Simulation summary

Within r2SCAN+rVV10, a neutral Sb atom on Ge's site in clean Ge(001)-2×1, strained by −3.0% in its plane (1.20 nm² cell) (remark: this method missed its lab check; includes a rearrangement of the surface; the reference has a trapped carrier, so it depends on that one's depth) is found to have a segregation energy from the ninth atomic layer to the top atomic layer (negative if favourable) of -1.78 eV.
Randomly placed Si atoms on Co sites in Co2Si (space group Pnma) (6.2 per 100 lattice sites, or 9% of the Co sites, begun with parallel moments, atoms at rest, averaged over directions) was studied in PBEsol + Kubo-Greenwood (remark: may be somewhat high, as the method gives the perfect crystal a resistivity too; the host has few or slow carriers, so it may be off severalfold; any ferromagnetism of this host is weak, and may not be real), where its residual resistivity of one spin channel alone (spin parallel to the starting moments) equals 320 μΩ cm and its residual resistivity of one spin channel alone (spin antiparallel to the starting moments) equals 450 μΩ cm.
An In atom (bonded to 6 O; 3.72 Å from the defect) at an O vacancy (charge +2; the missing O was bonded to 4 In; nearest metals In at 2.3 Å, In at 2.5 Å, In at 2.5 Å, In at 3.1 Å and In at 3.6 Å) in amorphous oxide with a metal composition of In:Ga:Zn = 10:1:1 was studied in r²SCAN (remark: such values missed their lab check, which had only other elements; a learned potential made the glass; the sign means little, as η is near 1), where its quadrupole coupling C_Q of ¹¹⁵In equals 291 MHz and its field-gradient asymmetry η equals 0.95.
Within HSE06-D3(BJ)//r2SCAN+rVV10 with a CCSD(T) cluster correction, the reaction N-H* + GeF4 → N-GeF3* + HF (first ligand exchange) on β-phase Si₃N₄(0001) at coverages of 6.0 NH₂ nm⁻² and 6.0 NH nm⁻² (periodic cell with a 1.50 nm² cross section) (remark: not checked against measurements) is found to have an adsorption energy before reaction (negative if bound) of -1.33 eV, a reaction energy (from the separated reactants to the separated products) of -0.48 eV, a reaction energy (from the separated reactants to the adsorbed products, before desorption) of -0.62 eV and a desorption energy of the gaseous product of 0.14 eV.
P on Hf's site in monoclinic HfO2 (space group P21/c) (charge +1, P relaxed off the site) was studied in PBEsol (partly with r2SCAN force constants) + T-matrix (remark: not checked against measurements; the defect's scattering is probably a little low; a charged defect's resonance can depend on the cell's size; the host's anharmonic force constants fit less well than usual), where its lowest resonant phonon-scattering frequency (sharp or broad, from the scattering phase shifts) equals 2.2 THz.
The etch step (*Ge)(*GeH)GeF2 + H2O(g) → (*Ge)GeF2(OH) + *GeH2 (H2O breaking the Ge-Ge chain bond; once the site has reacted with 1 HF) on Ge(110) with a monolayer of H (one on each outermost Ge atom) (periodic slab with a lateral area of 1.36 nm²) was studied in transition-state theory on RPBE//r2SCAN+rVV10 (remark: r2SCAN+rVV10 missed its lab check on barriers), where its log10 of the rate of crossing the barrier in s⁻¹ (from the gas at 1 Torr, per free site, 25 °C) equals -26.6, its log10 of the rate of crossing the barrier in s⁻¹ (from the gas at 1 Torr, per free site, 250 °C) equals -14.4 and its log10 of the rate of crossing the barrier in s⁻¹ (from the gas at 1 Torr, per free site, 600 °C) equals -7.8.
Within detailed balance with unit sticking on optB88-vdW//rev-vdW-DF2, CH₃N(CH₃)CH₂C(CH₃)O on the Al/Cu-terminated (101) facet of the θ phase of CuAl₂ (remark: the same calculation in rev-vdW-DF2 missed its lab check on binding energies) is found to have a log10 of the desorption rate constant in s⁻¹ (200 °C) of -1.8, a log10 of the desorption rate constant in s⁻¹ (300 °C) of 2.0 and a log10 of the desorption rate constant in s⁻¹ (400 °C) of 4.7.
Within RPBE on rescaled r2SCAN geometries, cleavage through a sheet of interstitial C in the (111) plane of Ir (space group Fm-3m) (3.91 C per nm² or 1 per 4 primitive cells of the plane, neutral cell, cut between atomic planes 2.22 Å apart) (remark: not checked against measurements) is found to have a change in the rigid work of separation per C atom (from the pure crystal's) of -1.54 eV, a peak traction (in rigid separation, estimated at r2SCAN's peak opening) of 32.6 GPa and a relative change in the peak traction (from the pure crystal's, estimated at r2SCAN's peak opening) of -12.6 %.
the gas-phase conversion of NbCl₅ to Nb(CH₃S)Cl₄ via protonolysis by CH₃SH with release of HCl was studied in PW6B95-D3(BJ)//ωB97X-D3(BJ) (remark: the same calculation in ωB97M-V missed its lab check on transition metals' reaction enthalpies), where its reaction enthalpy at 298 K equals 7.4 kJ/mol.
Within DD-PBE0, F on O's site in amorphous InGaZnO4 (at an O site originally bonded to Ga at 1.89 Å, Zn at 1.95 Å, In at 2.12 Å) (remark: a learned potential made the glass; not checked against measurements; one site in one model) is found to have a Fermi level, counted upwards from the conduction band minimum, at which the ion takes two electrons and parts into a neutral O vacancy and a distant ion (charge +1) of 0.38 eV.
Within RPBE//rev-vdW-DF2, CH₃CNCH₃ adsorbed on Al/Cu-terminated η2-CuAl(001) (axes b < c < a) (remark: the same calculation in rev-vdW-DF2 missed its lab check) is found to have a formation energy (against CH4(g), NH3(g) and H2(g)) of 3.12 eV.
Within B3LYP-D4/C-PCM, the fourth transition state in the aqueous cleavage of the Ge-O bond of Ge(OH)F2-OSiH3 (a cluster model of SiGe's oxide) by HF2⁻ (3 further explicit waters, etchant at 1 mol/L, associative path; at this point: Ge-O breaks) is found to have a Ge-O distance (bond to the leaving group) of 2.972 Å and a magnitude of the imaginary frequency of 58 cm-1.
Sn dissolved interstitially in a-Si:H with 10% H (charge state q = 0, lowest-energy site per supercell, averaged over supercells) was studied in DD-PBE0 on r2SCAN geometries (remark: not checked against measurements; a learned potential made the glass; the glass settled further in some cells), where its solution energy (against a free Sn atom) equals -2.69 eV.
Within LAK on r2SCAN geometries, an In atom (bonded to 5 O; to 6 O without the defect; 3.71 Å from the defect) at an O vacancy holding one H (charge -1; as H on metal; the missing O was bonded to 2 In and 1 Ga; nearest metals In at 1.9 Å, In at 2.1 Å, Ga at 2.4 Å, Ga at 3.3 Å and Ga at 3.4 Å) in amorphous In-Ga-Zn oxide (In:Ga:Zn = 3:2:1) (remark: such values missed their lab check, which had only other elements; a learned potential made the glass; it may ionize in a larger cell; metals trap two of the electrons, and in HSE06 such forms are almost never as stable as charge +1) is found to have a quadrupole coupling C_Q of ¹¹⁵In of 216 MHz.
aqueous-phase scission of the Si-N linkage of the cluster Si(NHSiH₃)(NH₂)₂-NHSiH₃ (model for Si3N4) by HO₂⁻, keeping the anion's O-O bond unbroken (3 additional explicit water molecules, 1 M etchant, associative pathway, not the lowest path found) was studied in PBE0-D3(BJ)/SMD//B3LYP-D4 (remark: this method missed its lab check; ωB97M-V's Si-N barriers are far below those from measured etch rates), where its Gibbs energy barrier at 25 °C (largest rise from the reactants or any minimum reached first) equals 60.1 kJ/mol.
Within LDA on r2SCAN+rVV10 geometries, a substrate-free Hf₀.₅Zr₀.₅O₂ film with a thickness of 6 cation layers, cut parallel to the (001) plane of the polar Pca21 crystal (polarization parallel to c, Hf and Zr on alternate planes, 1×2 cell, 2 × (OH⁻ added at the polarization's positive face, H⁺ added at its negative face), 2 Sm substituting Hf and 1 O vacancy per 53 Å² cell, dopants in the outermost cation layer at the polarization's negative face) (remark: not checked against measurements; includes a lasting rearrangement of the host) is found to have a solution energy (taking up bixbyite Sm2O3 and giving off monoclinic HfO2) of -0.612 eV per Sm.
the gas-phase ion-pair formation e⁻ + Si(OMe)3(Me-amd) → Si(OMe)2(Me-amd)⁺ + OCH3⁻ + e⁻ (Me-amd: N,N'-dimethylacetamidinato) was studied in ωB97M-V//ωB97X-D3(BJ) (remark: not checked against measurements), where its thermochemical threshold energy at 0 K equals 7.50 eV.
Within BEEF-vdW on rev-vdW-DF2 geometries, an ordered monolayer of the carboxylic acid C19H38O2 (R-COOH → RCOO* + H*, R = octadecyl, H* on a surface anion) on bare tetragonal SrTiO3(001), SrO-ended (3.3 molecules per nm², 1 per cell) (remark: this kind of calculation missed its lab check; such changes were mostly too negative) is found to have a change in work function on coating (the step in the vacuum level, with no band bending) of 1.60 eV.
A Ga atom (bonded to 4 O; 3.84 Å from the defect) at an O vacancy holding one H (charge -1; as H on metal; the missing O was bonded to 1 In and 2 Ga; nearest metals Ga at 1.3 Å, Ga at 1.8 Å, In at 2.4 Å, Ga at 3.1 Å and Ga at 3.6 Å) in amorphous indium gallium oxide with an atomic In:Ga ratio of 1:5 was studied in HSE06 on r2SCAN geometries (remark: such values missed their lab check; a learned potential made the glass; the structure isn't a minimum in HSE06; it may ionize in a larger cell; metals trap two of the electrons, and in HSE06 such forms are almost never as stable as charge +1), where its quadrupole coupling C_Q of ⁷¹Ga equals -19.8 MHz.
Li_Ga in monoclinic Ga₂O₃ (charge +1, spin 3/2, on the Ga site with 4 O at a mean 1.84 Å, about Cs symmetry, nucleus: Ga with 6 O at 1.93 to 2.06 Å, 4.39 Å from the atom with the most spin, mean of 2 alike) was studied in PBEsol on HSE06 geometries (remark: the ground state is unsure; the isotropic part lacks core polarization), where its isotropic ⁶⁹Ga hyperfine coupling a equals -19.6 MHz and its axial ⁶⁹Ga hyperfine coupling b (A∥ = a + 2b) equals -0.19 MHz.
A Zn atom (bonded to 4 O; 3.77 Å from the defect) at an O vacancy with one H 3.0 Å away (charge -1; as H on metal; the missing O was bonded to 1 In and 3 Zn; the metals nearest to the vacant site are Zn at 1.4 Å, Zn at 1.5 Å, In at 2.1 Å, Zn at 2.5 Å and Zn at 3.2 Å) in amorphous indium zinc oxide with an atomic In:Zn ratio of 1:3 was studied in r²SCAN (remark: such values missed their lab check; a learned potential made the glass; it may ionize in a larger cell; metals trap two of the electrons, and in HSE06 such forms are almost never as stable as charge +1), where its quadrupole coupling C_Q of ⁶⁷Zn equals 18.3 MHz and its field-gradient asymmetry η equals 0.87.
Mg on In's site next to N on O's site in bixbyite In2O3 (space group Ia-3) (charge +1, spin 1/2, on the In site with 6 O at a mean 2.19 Å, about C1 symmetry, nucleus: O with 1 N at 1.37 Å and 1 Mg at 2.12 Å, 1.37 Å from the atom with the most spin) was studied in HSE06, where its net p spin on the atom (in its PAW sphere) equals 0.189 electrons.
Within r2SCAN+rVV10, Ba-site-substituted BaZrO₃ in the perovskite structure (1 Cd per 8 f.u.) (unstressed, Pm symmetry, axes ordered a ≤ b ≤ c (pseudocubic)) (remark: this method missed its lab check; the cell is polar, so this may be a frozen ferroelectric's response) is found to have a soft-mode frequency along a of 132 cm-1, a soft-mode frequency along b of 214 cm-1, a soft-mode frequency along c of 199 cm-1, a soft-mode share of the ionic permittivity along a of 0.12, a soft-mode share of the ionic permittivity along b of 0.42 and a soft-mode share of the ionic permittivity along c of 0.33.
Within rev-vdW-DF2//r2SCAN+rVV10, the reaction CH3* + H* → CH4(g) (recombinative desorption) at neighbouring atoms of two dimers in one row (Ge-CH3 and Sn-H) on otherwise H-covered Ge(001) with a (2×1) reconstruction (2.56 nm² slab cell) (remark: r2SCAN+rVV10 missed its lab check on barriers) is found to have an activation barrier of 1.94 eV and a reverse barrier (from the adsorbed products) of 1.61 eV.
the elementary step AlI₂* + * → AlI* + I* on NiAl(100) with Al termination was studied in harmonic transition-state theory on optB88-vdW//rev-vdW-DF2 (remark: the same calculation in rev-vdW-DF2 missed its lab check on barriers), where its log10 of the backward rate constant in s⁻¹ (300 °C, per site at unit coverages) equals 6.6.
In on Ga's site next to interstitial H in wurtzite GaN (space group P63mc) (net spin 1 μB at charge 0 and 0 μB at charge -1, in a metastable form at charge 0) was studied in r²SCAN (remark: one charge is never the lowest (negative U); the pair isn't bound at some charges; this method missed its lab check), where its transition level above valence band (0/-1) equals 1.39 eV and its transition level below conduction band (0/-1) equals 0.98 eV.
Within LAK on r2SCAN geometries, an O atom (bonded to 3 In and 1 Ga at 1.92 to 2.33 Å) in amorphous indium gallium oxide with an atomic In:Ga ratio of 3:1 (non-defective cell, melt-quench realization 6) (remark: such values missed their lab check; a learned potential made the glass; the sign means little, as η is near 1) is found to have a quadrupole coupling C_Q of ¹⁷O of -1.26 MHz.
the reaction Ru(EtCp)2* + O* → Ru(EtCp)* + cyclo[C(CH2CH3)CHCH(O)CHCH]* on Ru(10-11) was studied in RPBE//rev-vdW-DF2 (remark: this method puts whole depositions too far uphill), where its reaction energy (each species adsorbed separately) equals -1.13 eV.
a 6-layer stack of MoS₂ in AbA BcB AbA BcB CaC AbA stacking (stacking sequence read from the bottom up, capital letters denote anions) was studied in rev-vdW-DF2 (remark: not checked against measurements), where its spacing between the facing atomic planes of layers 1 and 2 (from the bottom) equals 3.016 Å, its spacing between the facing atomic planes of layers 2 and 3 (from the bottom) equals 3.016 Å, its spacing between the facing atomic planes of layers 3 and 4 (from the bottom) equals 3.016 Å, its spacing between the facing atomic planes of layers 4 and 5 (from the bottom) equals 3.015 Å and its spacing between the facing atomic planes of layers 5 and 6 (from the bottom) equals 3.016 Å.
a single W adatom on Mo(110) with 0.25 ML Ag substituted into the top layer was studied in r2SCAN+rVV10 (remark: this method missed its lab check on metal adatoms; the added element's arrangement is assumed; one such structure, met by chance), where its adsorption energy from the free atom, once it has entered or rearranged the surface equals -8.925 eV.
Within r²SCAN, an NbOI2-type monolayer of NbOCl2 (at -2% strain along the metal-oxygen chain axis with the other axis held, uniform polarization reversal at fixed lattice) (remark: not checked against measurements) is found to have a switching barrier of 0.70 meV per 8-atom cell.
Within PBEsol on rescaled r2SCAN geometries, O trapped at a vacancy of C in VC (space group Fm-3m) (O next to 6 V, including the vacancy's formation, O taken from H2O with release of H2, removed C referred to the pure element) (remark: not checked against measurements; run without spin, though r2SCAN would give the crystal moments) is found to have a solution energy (without zero-point energy) of -0.57 eV and a solution energy (with zero-point energy from r2SCAN) of -0.80 eV.